First-principles data

monoclinic O15 Se8 (space group C2) was studied in DFT-r2SCAN, where its computed energy gap equals 1.35 eV.
Within DFT-r2SCAN, hexagonal Al1 C2 Ta2 Zr1 (space group P63/mmc) is found to have a density of 10.02 g cm⁻³, an energy above the lowest-energy combination of other phases of 6 meV per atom, an E_coh of 7.48 eV/atom and a D(E_F) of 0.24 per eV per atom.
beta′-YMg7 (no spin) was studied in DFT-r2SCAN, where its incompressibility equals 42 GPa.
hexagonal Be1 N2 W1 (space group P63mc) was studied in DFT-r2SCAN, where its magnetic moment equals 0.00 μB per atom.
Within DFT-r2SCAN, trigonal O6 Pb1 Te1 Zn1 (space group P321) is found to have an incompressibility of 153 GPa.
a monoclinic La2 Na1 O6 Sb1(111) slab (space group P21/c) was studied in r²SCAN+U, where its surface energy σ equals 1.12 J/m2.
The (0001) face of hexagonal Hf2S (dihafnium sulfide) (space group P63/mmc) was studied in r²SCAN+rVV10, where its surface energy σ equals 1.75 J/m2.
Within DFT-r2SCAN, the (001) surface of Bi2O3 (space group P-421c) is found to have a surface energy σ of 0.39 J/m2.
tetragonal Al1 Nb1 Rh2 (space group P4/mmm) was studied in DFT-r2SCAN, where its volume per atom equals 14.4 Å³/atom.
cubic Ir3 Os5 Ta24 (space group Im-3) was studied in DFT-PBEsol, where its volume per atom equals 16.7 Å³/atom.
tetragonal Al1 Rh2 Ti1 (space group I4/mmm) was studied in DFT-r2SCAN, where its incompressibility equals 215 GPa.
Within DFT-HSE06, monoclinic Bi1 Ca1 Mo1 Na1 O6 (space group P21) is found to have a computed smallest valence-to-conduction band separation at the same k-point of 3.11 eV and a bandgap calculated with spin–orbit coupling (SOC) of 2.95 eV.
monoclinic O12 Sn1 V4 (space group C2) was studied in DFT-r2SCAN, where its computed energy gap equals 3.03 eV.
trigonal Bi8 Ca1 K3 Ni6 Sc6 Se3 Y3 (space group P3m1) was studied in r²SCAN+rVV10, where its shear modulus equals 28 GPa and its E equals 71 GPa.
Within r²SCAN+rVV10, the (010) surface of SiO2 (space group Cmc21) is found to have a surface energy σ of 1.69 J/m2. Experimentally, SiO2 (phase not stated) has a mean surface energy of 0.307 J/m² (silica).
Within DFT-r2SCAN, the (012) surface of CoPtP (space group Pnma) (no spin) is found to have a vacuum work function of 4.98 eV.
monoclinic Na1 O5 Pb1 V1 (space group C2/c) was studied in r²SCAN+U, where its E_form equals -1.87 eV/atom.
orthorhombic SmAlO3 (samarium aluminate) (space group Pnma) was studied in DFT-HSE06, where its E_form equals -3.43 eV/atom. Measurements on it find a formation enthalpy of -1790 kJ/mol (perovskite, 298 K).
orthorhombic RbReO4 (rubidium perrhenate) (space group Pbcn) was studied in r²SCAN+rVV10, where its magnetic moment equals 0.00 μB per atom.
Within DD-r²SCANH with spin-orbit coupling, rhombohedral BaSiF6 (barium fluorosilicate) (space group R-3m) is found to have a computed energy gap of 13.90 eV.
Within DFT-r2SCAN, monoclinic C3 Cr4 (space group C2/m) is found to have a largest atom-resolved magnetic moment of 1.77 Bohr magnetons, a net magnetization of 0.00 T, a magnitude of the spin polarisation of the Fermi-level density of states of 0.00 % and a magnetic energy difference ΔE = E_other − E_FM (lowest-energy other order) of -84 meV per magnetic atom.
The (10-1) surface of Nb4Fe5Ni2Si (space group C2/m) was studied in DFT-r2SCAN, where its surface energy σ equals 2.68 J/m2.
Within r²SCANh, Ta7V7MoPoO40 (space group Cm) is found to have a volume per atom of 16.2 Å³/atom.
Within DFT-r2SCAN, an orthorhombic B4 Nb3(001) slab (space group Immm) is found to have a surface energy σ of 3.22 J/m2.
an orthorhombic F1 N1 Sn2(010) slab (space group Pccm) was studied in r²SCAN+rVV10, where its surface energy σ equals 0.28 J/m2.
orthorhombic Hf1 Ra1 S3 (space group Pnma) was studied in r²SCAN+rVV10, where its volume per atom equals 25.1 Å³/atom.
Within phonons alone in r²SCAN, at 300 K, hexagonal Al3 Ir1 Ta2 (space group P63/mmc) is found to have an electron mean free path λ at 300 K (r2SCAN) of 4.2 nm.
rhombohedral C1 Nb2 Sn2 (space group R-3m) was studied in r²SCAN+rVV10, where its density equals 8.31 g cm⁻³, its E_coh equals 5.98 eV/atom and its D(E_F) equals 0.463 per eV per atom.
tetragonal Ca1 Sn1 Te2 (space group P4/nmm) was studied in r²SCAN+rVV10, where its magnetic moment equals 0.00 μB per atom.
orthorhombic Cs2 Pd1 Te2 (space group Immm) was studied in r²SCAN+rVV10, where its density equals 5.50 g cm⁻³, its energy above the lowest-energy combination of other phases equals -23 meV per atom and its E_coh equals 3.17 eV/atom.
Within G0W0 with spin-orbit coupling, monoclinic In1 Li6 N3 (space group C2/m) is found to have a computed energy gap of 3.01 eV.
Within DFT-r2SCAN, perovskite KMgF3 (space group Pm-3m) is found to have an E_form of -3.58 eV/atom.